DFT results

## Sc2Al [P-62m]
r2SCAN results
density: 2.97 g/cm³
energy relative to competing phases: 49 meV per atom
cohesive energy: 4.21 eV per atom
density of states at the Fermi level: 0.62 per eV per atom

## AgSrSb [#194]
PBE results
density: 6.04 g/cm³
energy relative to competing phases: -113 meV per atom
cohesive energy: 3.04 eV per atom
density of states at the Fermi level: 0.01 per eV per atom